Calculated properties

[r²SCAN+D3(BJ)-ATM] HfCu₂S₃(100) surface in P2₁/m, slab thickness = 12.1 Å: ionization potential = 5.03 eV